compound; symmetry; system; functional; remark; result
tetragonal sodium tetrafluoroaurate; I4/mcm, tetragonal; -; PBE; doubtful; hole effective mass (harmonic mean over directions) 2.412 m₀
rhombohedral ordered Si₀.₅Ge₀.₅; R-3m, rhombohedral; +1.5% (0001) biaxial strain; PBEsol; doubtful: the gap is so narrow that the bands may be inverted; hole effective mass (harmonic mean over directions) 0.087 m₀
tetragonal Zn₂Na₂CSe; P4mm, tetragonal; -; PBEsol; -; "hole effective mass (harmonic mean over directions) 0.747 m₀; Voigt–Reuss–Hill shear modulus 21.14 GPa; VRH Young's modulus 50.70 GPa; single-crystal elastic constant C11 99.42 GPa; single-crystal elastic constant C12 36.33 GPa"
monoclinic WSSe; Cm, monoclinic; [010] axis strained uniaxially by +3%; GLLB-SC; -; hole effective mass (harmonic mean over directions) 0.706 m₀
ordered GaSe₀.₅S₀.₅; -; 2D sheet; r2SCAN; -; hole effective mass (harmonic mean over directions) 2.490 m₀
rhombohedral InCdScO₄; R3m, rhombohedral; -3% (11-20) biaxial strain; PBEsol; doubtful; "hole effective mass (harmonic mean over directions) 1.633 m₀; energy difference ΔE with respect to the unstrained lattice 12.65 meV/atom"
monoclinic molybdenum dibromide dioxide; Cc, monoclinic; strained +4.5% in shear between [001] and [010]; r2SCAN; -; hole effective mass (harmonic mean over directions) 1.420 m₀
monoclinic Pb₂Sn₂SSe₃; Pm, monoclinic; at a pressure of 2 GPa; LDA; -; hole effective mass (harmonic mean over directions) 0.218 m₀
RbSO2F; P21/m; -1% biaxial strain in the (001) plane; PBEsol+D3; -; "hole effective mass (harmonic mean over directions) 3.550 m₀; energy difference ΔE with respect to the unstrained lattice 0.840 meV/atom; average in-plane stress (tensile positive) -0.778 GPa"
triclinic SnMg₄GeSi₂O₁₂; P1, triclinic; under biaxial strain of +2% in the (100) plane, other dimensions fixed; LDA; doubtful; hole effective mass (harmonic mean over directions) 4.000 m₀
rhombohedral Mg₂PBr; R3m, rhombohedral; under biaxial strain of -3% in the (11-20) plane, other dimensions fixed; GLLB-SC; doubtful; hole effective mass (harmonic mean over directions) 0.562 m₀
rhombohedral AlScZnO₄; R3m, rhombohedral; -; PBEsol; -; hole effective mass (harmonic mean over directions) 1.058 m₀